formula; symmetry; case; experiment; functional; result
YSeF; C2/m; -; -; HSE06+BSE; "binding energy of the lowest direct exciton 0.412 eV; refractive index at 589 nm with excitons 2.386"
gallium(III) phosphate; I-4, #82; -; GaPO4 (cristobalite type): refractive index 1.56 (at 589 nm); HSE06+BSE; "binding energy of the lowest direct exciton 1.476 eV; reflectance at 589 nm 5.852 %; refractive index at 589 nm 1.638"
zinc carbodiimide; R-3m, #166; -; -; HSE06+BSE; "binding energy of the lowest direct exciton 0.376 eV; reflectance at 589 nm 14.12 %; refractive index at 589 nm 2.204"
zircon-type ZrSiO4; -; -; refractive index 1.95 (zircon, average); HSE06+BSE; "binding energy of the lowest direct exciton 0.908 eV; energy of the lowest bright exciton 5.887 eV; refractive index at 589 nm with excitons 2.010"
PNBrCl; Cm, #8; (2,2) superlattice; -; evGW+BSE; "binding energy of the lowest direct exciton 1.944 eV; energy of the lowest bright exciton 5.817 eV; refractive index at 589 nm with excitons 1.703"
RbGaS2; Ama2, #40; -; -; HSE06+BSE; "binding energy of the lowest direct exciton 0.940 eV; refractive index at 589 nm with excitons 2.067"
BaSrGaNbO6; F-43m; 1 + 1 superlattice; -; HSE06+BSE; "binding energy of the lowest direct exciton 0.828 eV; refractive index at 589 nm with excitons 2.231"
scheelite-type BaWO4; I41/a; -; refractive index 1.84 (tetragonal, at 1064 nm); HSE06+BSE; "binding energy of the lowest direct exciton 2.076 eV; energy of the lowest bright exciton 4.645 eV; refractive index at 589 nm with excitons 1.919"